## the gas-phase ion-pair formation e⁻ + Sc(SH) → Sc⁺ + SH⁻ + e⁻
B2GP-PLYP-D3(BJ)//ωB97X-D3(BJ) results
remark: not checked against measurements; a ground state's spin is unsure
thermochemical threshold energy at 0 K: 7.45 eV

## acid hydrolysis of the Si–C bond in the SiCN cluster model Si(NH2)3-CH2SiH3 by aqueous H3O⁺, microsolvated by 3 extra waters, 1 mol/L etchant, associative route
B3LYP-D4/C-PCM results
remark: this method missed its lab check; probably overstates the barrier, as another protonated group would leave first
Gibbs energy rise at 25 °C (between the two points that set ωB97M-V's barrier): 141.0 kJ/mol

## C segregated at the Σ7 (321)[-111] symmetric tilt grain boundary in fcc Cu, 1 solute atom per 0.96 nm²
r2SCAN results
remark: not checked against measurements
free-surface segregation energy from an interstitial site in bulk Cu (negative if bound) (solute at its most stable site on either fracture surface): -0.74 eV

## rutile GeO2 (P42/mnm), vacancy of Ge, charge -2, spin 1, about Ci symmetry, nucleus: O with 2 Ge at 1.90 Å, with the most spin, mean of 2 alike
HSE06 results
isotropic ¹⁷O hyperfine coupling a: -28.1 MHz
axial ¹⁷O hyperfine coupling b (A∥ = a + 2b): -66.4 MHz
net spin on the atom (in its Voronoi cell): 0.880 electrons
net s spin on the atom (in its PAW sphere): 0.014 electrons
net p spin on the atom (in its PAW sphere): 0.710 electrons

## adsorbed Ti(HBr)NBr2 on N/Ti-terminated TiN(100)
rev-vdW-DF2 results
remark: this method missed its lab check; a bond is so stretched that an adsorbate may be little more than its pieces; some starts fell apart, so it may be short-lived
formation energy (against Ti(s), HBr(g), NH3(g) and H2(g)): -5.18 eV

## excess hydrogen atom in a-MoN, energetically most favourable site in one cell, with molybdenum neighbours 1.84, 1.94 and 2.24 Å away, ZPVE omitted
RPBE on rescaled r²SCAN geometries results
remark: not checked against measurements; a learned potential made the glass
solution energy at the most stable site (per atom, from H2 gas): -0.07 eV

## intact N2 molecule in the interstitial space of amorphous In–Ga–Zn oxide (In/Ga/Zn = 4/2/3), E_F at the CBM, relative to N2 gas
DD-PBE0 results
remark: a learned potential made the glass; not checked against measurements; without dispersion
standard deviation over sites beside voids of the formation energy (charge 0): 0.40 eV

## Al-doped 3C-SiC (F-43m, 7.6×10²⁰ cm⁻³, 1.56% of C sites substituted), periodic charge-neutral doping, pristine r2SCAN lattice constants, SOC not included
LAK on r²SCAN geometries results
remark: not checked against measurements
calculated mean energy of the lowest minority-spin impurity band in the gap (above the valence band edge): 1.22 eV
calculated bottom of the lowest minority-spin impurity band in the gap (above the valence band edge): 1.07 eV
calculated top of the lowest minority-spin impurity band in the gap (above the valence band edge): 1.65 eV
filling of the lowest minority-spin impurity band in the gap: 96 %
share on Al of the lowest minority-spin impurity band in the gap: 21 %
share on Al's neighbors of the lowest minority-spin impurity band in the gap: 33 %

## gas-phase reaction ZrCl2(NH2)2 → ZrCl2(NH2) + NH2
PBE0-D3(BJ) results
remark: not checked against measurements
bond dissociation enthalpy at 298 K: 403.8 kJ/mol
reaction entropy at 298 K and 1 bar: 153 J/(mol K)

## *CH2CCHCCH → *CH2CCHCC + *H on the Al/Ni-terminated NiAl(110) facet
RPBE//rev-vdW-DF2 results
remark: not checked against measurements
reaction energy (each species adsorbed separately): 0.28 eV

## uncovered (0001) face of alpha-phase Al2O3, reaction H2 → H* + H* (dissociative adsorption), A = 1.37 nm² per surface cell
RPBE//r²SCAN+rVV10 results
remark: not checked against measurements
adsorption energy before reaction (negative if bound): -0.04 eV
reaction energy (from the separated reactants to the product): -0.31 eV

## CO adlayer on the Si-terminated CoSi2 (111) facet, in-plane cell area 1.12 nm²
optB88-vdW//rev-vdW-DF2 results
remark: not checked against measurements; the surface itself rearranges; at best metastable in rev-vdW-DF2; a forced packing, past saturation
mean adsorption energy per adsorbate (negative if bound) (14.3 per nm²): -0.44 eV

## native oxide of molybdenum, modeled as amorphous MoO3 with 4.1 OH per nm², reaction [C6H5N]H* + MoO2Cl2 → [C6H5N]MoO2Cl* + HCl at a full inhibitor layer of aniline (bound by aniline + OH* → C6H6N* + H2O; 2.7 per nm²), less one molecule per cell,, A = 1.46 nm² per cell
r²SCAN+rVV10 results
remark: not checked against measurements; a structure isn't fully relaxed; from a constrained structure, not a true saddle; one patch of a glass that a learned potential made
transition-state energy (relative to the separated reactants): 0.52 eV
activation barrier (from the adsorbed state): 1.61 eV

## gas-phase dissociation AlHMeCl → AlHCl + CH3
r²SCAN-D4//ωB97X-D3(BJ) results
remark: not checked against measurements
bond dissociation energy at 0 K: 3.25 eV

## the gas-phase dissociative ionization e⁻ + SiCl(SH) → SiCl⁺ + SH + 2 e⁻
r²SCAN-D4//ωB97X-D3(BJ) results
remark: not checked against measurements
thermochemical threshold energy at 0 K: 11.09 eV

## antipolar orthorhombic (Pbca) HfO2 with Gd on 12.5% of the cation sites and Nb on 12.5% of the cation sites, stress-free, one quasi-random Hf24Gd4Nb4O64 cell
r²SCAN+rVV10 results
effective coordination number of O: 3.3
mean bond length of O: 2.131 Å

## C2H2(a) → 2 CH(a) over Mo(321)
harmonic transition-state theory on optB88-vdW//rev-vdW-DF2 results
remark: the same calculation in rev-vdW-DF2 missed its lab check on barriers
log10 of the forward rate constant in s⁻¹ (200 °C): 0.2
log10 of the forward rate constant in s⁻¹ (300 °C): 2.5
log10 of the forward rate constant in s⁻¹ (400 °C): 4.2
log10 of the backward rate constant in s⁻¹ (300 °C, per site at unit coverages): 2.6
log10 of the reaction probability per collision from the gas (300 °C): 0.0

## wurtzite AlN (P63mc), vacancy on N's site, charge +3, no free-carrier scattering, 1e20 defects/cm³, 300 K, relaxation-time approximation
PBEsol (partly with r²SCAN force constants) + T-matrix and Boltzmann transport results
remark: the same calculation in r2SCAN missed its lab check on dopants that give free carriers; the defect's scattering is probably a little low; a lower structure may have been missed; this charge state may not be the stable one
phonon frequency (below which 50% of the heat is carried): 3.1 THz
phonon mean free path (below which 50% of the heat is carried): 440 nm

## rutile-type TiO2(110) slab with 7.8 HCl per nm² adsorbed on its originally bare surface, surface area of 1.15 nm² per cell
r²SCAN+rVV10 results
remark: a rebuilt layer, which a real surface needn't reach; sensitive to the slab's thickness
mean Bader charge (added H bonded to 1 O): 0.64 e
mean H-O bond length (added H bonded to 1 O): 0.994 Å

## interstitial O in amorphous In-Ga oxide (In:Ga = 3:1), at a site where it rests at charge 0 as a peroxide ion, with O bonded to Ga at 2.04 Å, In at 2.14 Å, and O bonded to In at 2.16 Å, In at 2.32 Å, In at 2.40 Å, Fermi level at the conduction band minimum, against ½O2
HISS results
remark: a learned potential made the glass; not checked against measurements, and a related check on crystals missed; one site in one model
formation energy (charge 0): 0.84 eV
formation energy (charge -2): -0.95 eV

## 4H-carborundum, Ti_{i} defect, net magnetization 0 μB (q = +4), 1 μB (q = +3)
r2SCAN results
remark: an unsure charge correction; one charge would lose its carrier to a band
mass-weighted displacement ΔQ between the charge states (+4/+3): 1.08 amu^½ Å
largest displacement of an atom between the charge states (+4/+3): 0.11 Å

## MoSi2 (C11b), (112)[1-10] symmetric tilt GB, Ti on Mo site, replacing Mo at the most compressed boundary site, coverage of one solute atom per 0.82 nm²
r2SCAN results
remark: not checked against measurements
segregation energy from a substitutional site in bulk MoSi2 (negative if bound): -0.20 eV

## dipolar dissociation (DD) channel e + AlH2(CF3) → H⁻ + [AlH(CF3)]⁺ + e (gas phase, rearranged cation)
PBE0-D3(BJ)//ωB97X-D3(BJ) results
remark: not checked against measurements
thermochemical threshold energy at 0 K: 9.17 eV

## N on O's site in amorphous In-Ga-Zn oxide (In:Ga:Zn = 2:1:2), at an O site originally bonded to Zn at 2.01 Å, In at 2.08 Å, In at 2.19 Å, In at 2.24 Å
HSE06 (relaxed in HSE06) results
remark: a learned potential made the glass; not checked against measurements, and a related check on crystals missed; the RPA puts such levels lower in energy; one site in one model
transition level below conduction band (+1/-1): 0.69 eV